First-principles data

Cr₂VNb₂N₅ (space group P-1), ordered, space group C2/m | HISS | total magnetic moment per atom 0.61 μB/atom
Co2MnGa (space group P4/mmm), P4/mmm order with 67% unlike pairs | SOGGA (remark: doubtful: the result may owe much to the strain of another method's geometry) | total magnetic moment per atom 1.03 μB/atom [lab value: Co2MnGa (cubic Heusler, Fm-3m): saturation moment per atom = 1.01 μB]
GeFe₂O₄ (space group Fd-3m), biaxially strained by -3% in the (111) plane | DFT-PBEsol | total magnetic moment per atom 1.14 μB/atom
NiGaSi2O6 (space group R3), R3 order with 50% unlike pairs | DFT-PBEsol | total magnetic moment per atom 0.14 μB/atom
cubic Heusler Mn3Ge (space group Fm-3m) | DFT (r2SCAN) | total magnetic moment per atom 1.79 μB/atom [lab value: Mn3Ge (D0_22, I4/mmm): saturation moment per atom = 0.23 μB (298 K, composition Mn3.4Ge)]
GdCuOSe (space group P4/nmm) | DFT (LDA) | total magnetic moment per atom 1.75 μB/atom
SmIr₃B (space group Pm-3m), biaxially strained by +0.75% in the (001) plane | DFT (r2SCAN) | total magnetic moment per atom 0.99 μB/atom
BaOsF₆ (space group R-3m) | r²SCAN+D3(BJ)-ATM | total magnetic moment per atom 0.25 μB/atom
Fe₂Pt₃Pd₇ (space group C2/m), [010]–[100] shear strain: +1.8% | HSE12s | total magnetic moment per atom 0.94 μB/atom
ordered CrTeBr₀.₅I₀.₅ (space group Pmm2), ferromagnetic (010) planes stacked antiferromagnetically | MS0 | total magnetic moment per atom 0.00 μB/atom
Sc₂Fe₃Ir (space group R-3m), moments aligned in the same direction | hybrid DFT (HSE06) | total magnetic moment per atom 1.16 μB/atom
Cr₃Co (space group Pm-3n) | HSEsol | total magnetic moment per atom 0.73 μB/atom
IrNi₆Ag (space group P4/mmm) | hybrid DFT (HSE06) | total magnetic moment per atom 0.81 μB/atom
MnPt7 (space group Cmmm), +1.5% biaxial strain in the (001) plane, other dimensions held | mBEEF | total magnetic moment per atom 0.60 μB/atom
MgMnCu₄Zn₂ (space group P4/mmm) | DFT (LDA) | total magnetic moment per atom 0.00 μB/atom
MnCo₄Ga₅ (space group P4/mmm) | AM05 | total magnetic moment per atom 0.23 μB/atom